Calculations on the gas-phase ligand exchange Ru(Me-amd)2(CO)2 + BH3 → RuH(Me-amd)(CO)2 + BH2N(C(CH3)(NCH3))(CH3) (Me-amd: N,N'-dimethylacetamidinate) with ωB97X-V yield a Ru-H distance (new bond in the first product) of 1.54 Å, a Ru-H Mayer bond order (new bond in the first product) of 0.95 and a Hirshfeld charge on the Ru in the first product of 0.34 e. Calculations on gaseous RuHF3⁺ (doublet, cation of: trifluorohydridoruthenium) with ωB97X-D3(BJ) yield a Ru-H distance of 1.532 Å, a shortest Ru-F distance (center to ligand) of 1.737 Å, a longest Ru-F distance (center to ligand) of 1.767 Å, a smallest F-Ru-F angle of 113 degrees, a largest F-Ru-F angle of 132 degrees and a F-Ru-H angle of 93 degrees. With ωB97X-D3(BJ), we obtain for the gas-phase ligand exchange Ru(CH3)Cp(CO)2 + AlH3 → RuH(CH3)(CO)2 + AlH2Cp a Ru-H distance (new bond in the first product) of 1.54 Å, a Ru-H Mayer bond order (new bond in the first product) of 0.92, a Hirshfeld charge on the Ru in the first product of 0.38 e, a Al-C distance (new bond in the second product) of 2.23 Å, a Al-C Mayer bond order (new bond in the second product) of 1.88 and a Hirshfeld charge on the Al in the second product of 0.40 e. Calculations on gaseous RuH(PF3) (name: hydrido(trifluorophosphine)ruthenium) with ωB97X-D3(BJ) yield a Ru-H distance of 1.563 Å, a Ru-P distance of 2.064 Å and a H-Ru-P angle of 81 degrees. With ωB97X-D3(BJ), we obtain for gaseous RuHF2 (name: difluorohydridoruthenium) a Ru-H distance of 1.554 Å, a Ru-F distance (center to ligand) of 1.854 Å, a F-Ru-F angle of 169 degrees and a F-Ru-H angle of 96 degrees. With ωB97X-D3(BJ), we obtain for the exchange reaction RuOF4(g) + AlH3(g) → RuH(O)F3(g) + AlH2F(g) (remark: a species has a lower, rearranged form) a Ru-H distance (new bond in the first product) of 1.56 Å, a Ru-H Mayer bond order (new bond in the first product) of 0.89 and a Hirshfeld charge on the Ru in the first product of 0.88 e. With ωB97X-D3(BJ), we obtain for gaseous RuHF⁻ (quartet, anion of: fluorohydridoruthenium) a Ru-H distance of 1.713 Å, a Ru-F distance of 2.002 Å and a F-Ru-H angle of 180 degrees. With ωB97X-D3(BJ), we obtain for gaseous RuHCl⁻ (quartet, anion of: chlorohydridoruthenium) a Ru-H distance of 1.729 Å, a Ru-Cl distance of 2.358 Å and a Cl-Ru-H angle of 180 degrees.